γ-Si$_{3}$N$_{4}$, 4 GPa by GFN1-xTB (tight binding) → enthalpy relative to the I-43d phase -72.05 meV/atom